DFT results

GGA-PBE predicts that a HfTiNi2Sn2(110) slab (Pmn2_1) (11.5 Å film) has a surface energy of 2.0 J/m2.
SevenNet-0 (machine-learned potential) gives a Sr2OS(11-20) slab (R-3m) (7.8 Å film) a surface energy of 0.6 J/m2.
PET-MAD-S 1.6 (machine-learned potential) predicts that a CuAu2(001) slab (C2/c) (6.8 Å film) has a surface energy of 1.0 J/m2.
GGA-PBEsol predicts that a LaPt2Si2(110) slab (P4/nmm) (8.5 Å film) has a surface energy of 1.4 J/m2.
r²SCAN predicts that a TiWO5(100) slab (Pmn2_1) (9.5 Å film) (remark: doubtful: it includes the strain energy of another functional's geometry) has a surface energy of 0.9 J/m2.
RPBE+U gives a KMnS2(001) slab (C2/c) (9.7 Å film) (remark: doubtful: it includes the strain energy of another functional's geometry) a surface energy of 0.1 J/m2.
r²SCAN predicts that a rocksalt indium nitride(001) slab (4.7 Å film) has a surface energy of 1.0 J/m2.
MACE-MPA-0+D3(BJ) (machine-learned potential) gives a Na5Cl3Br2(100) slab (C2/m) (18.2 Å film) a surface energy of 0.4 J/m2.
GGA-PBEsol gives the (001) surface of MnP (manganese phosphide) (Pnma) (5.8 Å film) (remark: doubtful) a surface energy of 2.6 J/m2.
GGA-PBE predicts that the (11-20) surface of TiSiC2 (R3m) (6.4 Å film) has a surface energy of 1.9 J/m2.
rigid-ion Morse (force field) gives the (110) surface of MgO (F-43m) (11.4 Å film) a surface energy of 1.3 J/m2. As measured, MgO (phase not stated) has a surface energy of 1.2 J/m² (single crystal, effective cleavage initiation energy, approximate mean, precracked and tested at 77 K, double-cantilever beam cleavage).
GGA-PBE predicts that an InGaAlAs3(010) slab (Imm2) (8.3 Å film) has a surface energy of 0.5 J/m2.
rev-vdW-DF2 predicts that the (110) surface of TiTaRu2 (P4/mmm) (6.5 Å film) (remark: doubtful: it includes the strain energy of another functional's geometry) has a surface energy of 2.6 J/m2.
GGA-PBEsol predicts that an AlInCO(11-20) slab (P3m1) (5.2 Å film) has a surface energy of 0.9 J/m2.
TPSS predicts that a CdHgTe2(100) slab (Pmn2_1) (4.6 Å film) (remark: doubtful: it includes the strain energy of another functional's geometry) has a surface energy of 0.1 J/m2.
GGA-PBEsol predicts that the (110) surface of ZrTiS2 (P4mm) (9.8 Å film) has a surface energy of 0.6 J/m2.
GGA-PBE gives a MgLiP(10-10) slab (P-62m) (11.3 Å film) a surface energy of 0.9 J/m2.
PET-OMat-S (machine-learned potential) gives a MgZn2S2Se(100) slab (I-4m2) (6.0 Å film) a surface energy of 0.4 J/m2.
vdW-DF-cx predicts that the (11-20) surface of Si2CGe (R3m) (10.0 Å film) (remark: doubtful: it includes the strain energy of another functional's geometry) has a surface energy of 0.6 J/m2.
GGA-PBEsol gives a CoAgAl2(110) slab (P4/mmm) (8.0 Å film) a surface energy of 1.6 J/m2.
r²SCAN gives a HfNbO4(010) slab (Pmmn) (5.4 Å film) a surface energy of 1.5 J/m2.
PET-MAD-S 1.6 (machine-learned potential) gives the (11-20) surface of ZrC (zirconium carbide) (R3m) (4.9 Å film) a surface energy of 2.5 J/m2. As measured, ZrC (Fm-3m) has a mean surface energy of 0.9 J/m².
GGA-PBEsol predicts that the (010) surface of fergusonite LaNbO4 (C2/c) (11.4 Å film) has a surface energy of 1.0 J/m2.
SevenNet-l3i5 (machine-learned potential) gives an In3GaTe4(100) slab (I-42m) (8.3 Å film) a surface energy of 0.1 J/m2.
LDA (VWN) gives the (111) surface of Ni (Fm-3m) (12.2 Å film) (remark: doubtful: it includes the strain energy of another functional's geometry) a surface energy of 2.5 J/m2. Measurements on Ni (Fm-3m) find a mean surface energy of 1.9 J/m².
GGA-PBEsol gives a Hf2Au(110) slab (I4/mmm) (6.8 Å film) a surface energy of 2.1 J/m2.
GGA-PBEsol gives a B20-type rhodium germanide(001) slab (4.8 Å film) a surface energy of 1.3 J/m2.
GGA-PBE gives a 6H-zinc sulphide(10-10) slab (P6_3mc) (11.1 Å film) a surface energy of 0.7 J/m2.
GGA-PBEsol predicts that the (010) surface of NiGe (nickel germanide) (Pmmn) (6.7 Å film) (remark: doubtful: it includes the strain energy of another functional's geometry) has a surface energy of 1.4 J/m2.
EAM (force field) gives a Ni3Cu2(110) slab (I4/mmm) (5.2 Å film) a surface energy of 2.8 J/m2.
GGA-PBEsol predicts that a rocksalt cesium iodide(110) slab (13.5 Å film) has a surface energy of 0.2 J/m2.
MEAM (force field) predicts that the (11-20) surface of hcp Rh (P63/mmc) (5.5 Å film) has a surface energy of 2.9 J/m2.